First-principles data

- CaCuSb [P6_3/mmc, hexagonal]: the study of doping limits (r²SCAN, against HSE06's band edges) n-type Fermi-level limit below EC 0.471 eV, p-type doping limit relative to the valence band maximum -1.59 eV
- Mn12Ge4N3 [P4/m, tetragonal]: r²SCAN (remark: the magnetic order is undecided) net magnetic moment μ 0.00 Bohr magnetons per atom
- Ca2YSbO6 [P2_1/c, monoclinic]: r²SCAN+U, at the ground state's structure estimated depth of the Ce³⁺ 5d level below the conduction band edge 0.19 eV
- CaLa12Ni6 [Im-3, cubic]: r²SCAN+rVV10 max. atomic moment 0.20 μ_B, Js 0.04 T, magnitude of the spin polarisation P at the Fermi energy 4 %